Computed values

Ag<sub>3</sub>TaSe<sub>2</sub>Te<sub>2</sub> (space group Cmm2) by LC-ωPBE -> calculated maximum gap around the Fermi energy 6.416 eV, calculated occupied-unoccupied gap 6.416 eV
Ti4Zr2C5 (space group R-3m), neutral Ti vacancy (site 1 of 2), 33-atom cell by PBEsol -> density of electronic states g(E) within roughly 0.4 eV on either side of the Fermi level 0.436 states/eV per atom
Ni6CuAl5 (space group Immm), Fe substituting for Ni (next to 6 Al, 2 Cu and 6 Ni), 16.7% Fe by r2SCAN (remark: doubtful) -> net μ<sub>spin</sub> per cell 1.832 μB, maximum atom-resolved spin moment 1.889 μB
tetragonal YC2 (space group I4/mmm), Br substituting for C, 1 in 16 by r2SCAN -> substitution energy 2.62 eV
Ru<sub>3</sub>RhAl<sub>4</sub> (space group P4/mmm), Sn<sub>Al</sub> (next to 4 Rh and 4 Ru), 1 in 16 by WC (remark: doubtful) -> density of electronic states g(E) within roughly 0.4 eV on either side of the Fermi level 0.559 states/eV per atom
Nb3V5 (space group Cmmm), (100) surface, 7.8 Å film by HSE06 (remark: doubtful: it includes the strain energy of another functional's geometry) -> surface energy γ 2.44 J m-2
Ni<sub>3</sub>GeSi, (11-20)-oriented film, about 8 Å thick (on the ordered crystal's own axes), with Ti for the outermost Ge by r2SCAN -> work function 4.84 eV
AgAlS<sub>2</sub> (space group P3m1) by r2SCAN -> modulus of rigidity (Hill average) 34.58 GPa, isotropic Young's modulus in the Voigt–Reuss–Hill (VRH) scheme 91.39 GPa, elastic stiffness coefficient c<sub>11</sub> 136.8 GPa, elastic stiffness coefficient c<sub>12</sub> 54.67 GPa, elastic stiffness coefficient c<sub>13</sub> 50.44 GPa, elastic stiffness coefficient c<sub>33</sub> 189.8 GPa
HfRhNiZn (space group I-4m2), (100) surface, 6.0 Å film by PBEsol -> density of electronic states g(E) within roughly 0.2 eV on either side of the Fermi level 0.721 states/eV per atom
Cd2Zn3S5 (space group C2), Hg substituting for Zn (site 2 of 2), 1 in 9 by r2SCAN -> substitution energy 1.59 eV
Ba<sub>2</sub>Zn<sub>4</sub>Ga<sub>3</sub>Ge (space group C222), Cd<sub>Ga</sub> (5-fold site), 1 in 9 by r2SCAN+rVV10 -> density of electronic states g(E) within roughly 0.4 eV on either side of the Fermi level 0.416 states/eV per atom
Ti3TaNb2Ge4 (space group Amm2) by r2SCAN -> mass per unit volume 8.175 g/cc, average nearest-neighbor distance 2.578 Å, a 3.511 Å, unit-cell parameter b 9.595 Å, unit cell dimension c 9.657 Å, average distance d<sub>avg</sub> from Ta to the 4 nearest atoms 2.687 Å